Computed values

Compound; Symmetry; System; Functional; Remark; Result
K2NaLiTe2; P-4m2; -; SCAN; -; electron effective mass 0.25 m_e
La3MnGaSe7; P63; phosphorus on the selenium site (P_Se) (site 2 of 3), substitution level 1/28; DFT-LDA; not the ground state; "net spin moment of the cell 19 μB; largest spin moment on one atom 4.497 μB"
KAg2PSe4; I-42m; germanium on the phosphorus site (Ge_P), substitution level 1/4; HSE06 hybrid DFT; -; "calculated widest gap near the Fermi level 1.097 eV; calculated gap between filled and empty levels 0.000 eV"
IrAl5; I4/mcm; neutral hydrogen interstitial defect (H_i), 24 atoms per supercell; vdW-DF-cx; -; density of states within about 0.4 eV of the Fermi level 0.271 states/eV per atom
Mo2SSe2Te; P-6m2; neutral S vacancy, 36-atom cell; DFT-LDA; doubtful: the moment doesn't fit the electron count, so bands are partly filled on this k-mesh; "net spin moment of the cell 0.684 μB; largest spin moment on one atom 0.187 μB"
SnGeSi4; Pm; boron on the silicon site (B_Si) (site 4 of 8), substitution level 1/16; mBEEF; doubtful: it includes the strain energy of another functional's geometry; substitution energy 0.93 eV
Sc7Cl12; R-3; indium on the scandium site (In_Sc) (6-fold site), substitution level 1/14; HSE06 hybrid DFT; -; substitution energy 0.76 eV
PtInF6; P-1; -; r2SCAN meta-GGA; -; "lattice constant a 5.053 Å; lattice constant b 5.128 Å; lattice constant c 5.616 Å"
Ti3Mo2Pt; Cmmm; -; r2SCAN meta-GGA; -; formation energy -0.48 eV/atom
SrPtSb2; Cmcm; -; BEEF-vdW; -; density of states within about 0.4 eV of the Fermi level 0.377 states/eV per atom
CaAuAgIn; F-43m; (110) surface, 4.9 Å film; r2SCAN meta-GGA; -; surface energy 0.66 J/m2
La2SnSe5; -; (100) slab, ~12 Å thick, indexed on the ordered crystal's axes, outermost Se replaced by Te; TM; doubtful; work function 5.19 eV
Mn6BGe2; P-62m; -; r2SCAN meta-GGA; -; "lattice constant a 6.471 Å; lattice constant c 3.177 Å; density 7.001 g/cm³; mean distance to the nearest neighbour 2.380 Å; mean distance from Ge to its 9 nearest neighbours 2.549 Å"
BaLaNO; Pca21; (010) surface, 8.6 Å film; r2SCAN meta-GGA; -; surface energy 0.44 J/m2
CsLiCdTe2; I-4m2; -; PBEsol+D3; -; calculated band gap 1.61 eV
KHI2; I4/mcm; (100) surface, 11.8 Å film; LAK; doubtful: it includes the strain energy of another functional's geometry; surface energy 0.13 J/m2
RbLiHgF6; P312; (11-20) face, 8.1 Å thick film; HSE12s+SOC; -; ionization potential 9.01 eV
LaNiBi; P63/mmc; antimony on the bismuth site (Sb_Bi), substitution level 1/12; r2SCAN meta-GGA; -; substitution energy -0.81 eV
CaLa2ThN4; I4/mmm; -; r2SCAN meta-GGA; -; formation energy -1.58 eV/atom
Fe10Si; -; (100) slab, around 10 angstroms thick, outermost iron swapped out for ruthenium; HSE06 hybrid DFT; -; "density of states within about 0.2 eV of the Fermi level 0.319 states/eV per atom; spin polarisation near the Fermi level -18.43 %; largest spin moment on one atom 3.292 μB"
Mg3Cu2Zn2P4; P-3m1; carbon on the phosphorus site (C_P) (3-fold site), substitution level 1/12; r2SCAN meta-GGA; -; density of states within about 0.4 eV of the Fermi level 0.092 states/eV per atom
CaMn4Ge6; I-42m; -; vdW-DF-C09; -; magnetic moment 0.53 μB/atom
Fe2Pd2Ni3Pt3; P1; -; r²SCAN-L; -; "density of states within about 0.4 eV of the Fermi level 0.878 states/eV per atom; spin polarisation near the Fermi level -51.55 %; largest spin moment on one atom 3.122 μB"
cesium bromodiiodide; Pnma; (001) face, 14.5 Å thick film; HSE06 hybrid DFT; -; surface energy 0.06 J/m2
Hf5MoFe4; P4/mmm; -; PET-OMat-S (machine-learned potential); -; lowest optical phonon at the zone centre (negative if imaginary) 43.77 cm⁻¹
MgLa2Zn; Fm-3m; (110) surface, 13.4 Å film; DFT (PBEsol); -; density of states within about 0.2 eV of the Fermi level 1.025 states/eV per atom
Fe3Co5Ni2; Cm; -; DFT (PBEsol); -; "lattice constant a 15.20 Å; lattice constant b 2.453 Å; lattice constant c 5.886 Å"
M'-lutetium tantalate; -; neutral tantalum vacancy (V_Ta), 24 atoms per supercell; r2SCAN meta-GGA; -; "net spin moment of the cell 5 μB; largest spin moment on one atom 0.964 μB"
Sc3As2S; Immm; (010) surface, 5.3 Å film; DFT-LDA; -; density of states within about 0.2 eV of the Fermi level 0.387 states/eV per atom
Ir3Rh; I4/mmm; (100) face, 3.8 Å thick film; HISS; -; calculated band gap 0.00 eV
ordered Hf0.75Zr0.25Co; R-3m; neutral antisite cobalt on the hafnium sublattice (Co_Hf) (site 2 of 2), 32-atom supercell, elemental reference states; r2SCAN meta-GGA; -; formation energy 1.43 eV
CsTlTeSe2; C2/m; (010) face, 5.4 Å thick film; r²SCAN+rVV10; -; electron affinity 2.51 eV